Al2Ti4CN (space group P-3m1, trigonal), C_N (q = 0), pure-element reservoirs, 32-atom supercell
functional: PET-OMat-S (machine-learned potential)
E_f: 1.70 eV

PtTi3Si4 (space group Pm, monoclinic), Ti_i (q = 0), pure-element reservoirs, 32-atom supercell
functional: SevenNet-l3i5 (machine-learned potential)
E_f: 1.74 eV

ordered CdAs0.5P1.5 (space group C2, monoclinic), Cu_i (q = 0), pure-element reservoirs, 24-atom supercell
functional: r2SCAN
remark: doubtful: it includes the strain energy of another functional's geometry
E_f: 1.29 eV

PbGeC2 (space group P-4m2, tetragonal), V_Pb (q = 0), pure-element reservoirs, 32-atom supercell
functional: PBEsol
E_f: 4.19 eV

NbPS (space group Immm, orthorhombic), V_P (q = 0), pure-element reservoirs, 30-atom supercell
functional: PBE
E_f: 1.37 eV

germanium selenide (space group Pnma, orthorhombic), V_Se (q = 0), +2% biaxial (100) strain, 32-atom supercell, Se-rich conditions
functional: PET-OMat-S (machine-learned potential)
remark: doubtful: it includes the strain energy of another functional's geometry
E_f: 2.27 eV

ordered CdSe0.75Te0.25 (space group P3m1, trigonal), V_Se (q = 0) (site 1 of 3), pure-element reservoirs, 32-atom supercell
functional: SCAN
remark: doubtful: it includes the strain energy of another functional's geometry
E_f: 3.16 eV

Zr2HfN3 (space group I4/mmm, tetragonal), V_N (q = 0) (next to 1 Hf and 5 Zr), pure-element reservoirs, 30-atom supercell
functional: MACE-MPA-0 (machine-learned potential)
E_f: 3.05 eV